Calculated properties

Q: What does DFT-PBE give for the (11-20) surface of TiRh in R-3m (8.8 Å film)?
A: The electronic DOS in a window of about ±0.2 eV centered on the Fermi energy is 1.068 states/eV per atom.

Task: estimate the DFT-PBEsol result for the (100) facet of PtPb₄ in P4/nbm (slab thickness = 10.0 Å).
Answer: electronic DOS in a window of about ±0.2 eV centered on the Fermi energy 0.533 states/eV per atom